Ru2Si in Fm-3m, pressurized to 4 GPa / HSE06 / lowest zone-center optical phonon frequency (negative if imaginary): 167.8 cm-1
Zr2FeRh in P4/mmm / r2SCAN / E_form: -0.48 eV/atom
V6GeSn in Pm-3 / r2SCAN / E_form: -0.23 eV/atom
HfVI6 in C2/m, (0001) biaxial strain, ε = +0.75% / LDA / magnetic moment: 0.00 Bohr magnetons per atom